DFT results

DFT (PBEsol) predicts that a (100)-oriented surface of SrRhGa intermetallic (P4/nmm, tetragonal) (t_film = 8.7 Å) has a surface energy σ of 1.0 J/m^2. PBEsol+D3(BJ) predicts that a (010)-oriented surface of HgSnS (mercury tin sulfide) (P2_1/m, monoclinic) (t_film = 6.0 Å) (remark: doubtful: it includes the strain energy of another functional's geometry) has a surface energy σ of 0.6 J/m^2. MACE-MPA-0 (machine-learned potential) gives a (010)-oriented surface of Mn2Rh3Si (manganese rhodium silicide) (Cmmm, orthorhombic) (t_film = 6.3 Å) a surface energy σ of 1.8 J/m^2. DFT (PBEsol) gives alpha-Cu3V2O8(001) surface (t_film = 18.2 Å) (remark: doubtful) a surface energy σ of 0.4 J/m^2. HSE06 hybrid DFT predicts that L12 Pd3Sn(311) surface (Pm-3m, cubic) (t_film = 3.6 Å) (remark: doubtful: it includes the strain energy of another functional's geometry) has a surface energy σ of 1.4 J/m^2. HSE06 hybrid DFT predicts that a (110)-oriented surface of Pd8Au2Te (palladium gold telluride) (C2/m, monoclinic) (t_film = 7.8 Å) (remark: doubtful: it includes the strain energy of another functional's geometry) has a surface energy σ of 1.3 J/m^2. r2SCAN+D3(BJ)-ATM predicts that a (010)-oriented surface of Sr2Pd2Zn3 intermetallic (C2/m, monoclinic) (t_film = 10.3 Å) has a surface energy σ of 1.1 J/m^2. HSE06 hybrid DFT predicts that a (100)-oriented surface of BaCaCdAs2 (barium calcium cadmium arsenide) (Cmc2_1, orthorhombic) (t_film = 4.4 Å) has a surface energy σ of 0.7 J/m^2. r2SCAN meta-GGA gives a (100)-oriented surface of SrRuIrGa2 intermetallic (I-4m2, tetragonal) (t_film = 8.5 Å) a surface energy σ of 1.5 J/m^2. PET-OMat-S (machine-learned potential) predicts that a (010)-oriented surface of Ru3Co2Cu intermetallic (Amm2, orthorhombic) (t_film = 3.9 Å) has a surface energy σ of 2.6 J/m^2. DFT-LDA predicts that the (110) surface of CeO (Fm-3m) (12.2 Å film) (remark: doubtful: it includes the strain energy of another functional's geometry) has a surface energy σ of 1.9 J/m^2. HSE06 hybrid DFT predicts that a (10-10)-oriented surface of CoSnF6 (cobalt tin fluoride) (R-3, rhombohedral) (t_film = 4.5 Å) (remark: doubtful: it includes the strain energy of another functional's geometry) has a surface energy σ of 0.6 J/m^2.